Calculated properties

We ran PBE+D4 on an As atom occupying a P lattice site (As_{P}) in ordered GaSb0.5P0.5 (space group P-4m2) (1/8 substitution) and found that its calculated highest occupied to lowest unoccupied eigenvalue gap is 0.125 eV. When an I atom occupying a Se lattice site (I_{Se}) (site 2 of 4) in ordered W0.75Mo0.25Se2 (space group P-6m2) (1/32 substitution) is calculated with rVV10, the calculated highest occupied to lowest unoccupied eigenvalue gap is 0.000 eV.